Compound, Space group, Case, Functional, Work function [eV]
WPt₃, I4/mmm, "(100) facet, film 9.8 angstroms in thickness", PBEsol, 5.48
ZnSiSb₂, P3m1, "(112̄0) facet, film 6.5 angstroms in thickness", LDA, 4.91